compound, symmetry, theory, result
C₁₃H₁₀CrO₅, No. 2, r²SCAN+rVV10, "electrons per atom (filled shells, O 2p) 4.5; band centre from the valence band top (filled shells, O 2p) -5.64 eV"
Y-Ni-Al compound YNiAl₄, No. 51, r2SCAN, states at the Fermi level 0.46 per eV per atom